CsSbCl6 [R-3] by evGW0@r2SCAN -> calculated energy separation between the highest filled and lowest empty states 5.193 eV
Ba₂F₄O₃W [Cc], H_F center (site 3 of 4), on 1 of 16 sublattice sites by GGA-PBEsol -> calculated energy separation between the highest filled and lowest empty states 1.531 eV
scheelite-type barium molybdate, Ni_Mo center, on 1 of 4 sublattice sites by WC -> calculated energy separation between the highest filled and lowest empty states 0.144 eV
M-type gadolinium tantalate, P_O center (3-fold site), on 1 of 16 sublattice sites by PBE0 -> calculated energy separation between the highest filled and lowest empty states 2.192 eV, net spin magnetic moment per cell 29 μB, maximum local spin moment 6.954 μB